First-principles data

## out-diffusion of hydrogen at the (110) face of tungsten, 6 H adatoms per cell (10.5 per nm²), the least tightly bound one going from its lowest-energy absorbed state 2.15–4.3 Å deep to the lowest-energy one up to 2.15 Å deep, the rest staying on the surface
rev-vdW-DF2 results
remark: not checked against measurements
pre-exponential factor at 300 °C: 1.1e+13 s⁻¹

## O migration (outward) at PtSi(011) (Si termination), axes b < a < c, the most weakly bound atom of an adsorbed layer of 5.1 O atoms/nm² (4 per cell), with the others left on the surface, from its most stable site 2.37 to 4.73 Å deep to that up to 2.37 Å deep
rev-vdW-DF2 results
remark: not checked against measurements; the layer reconstructs the surface, and other reconstructions may be lower; a host atom moved far off its site
pre-exponential factor at 300 °C: 5.2e+12 s⁻¹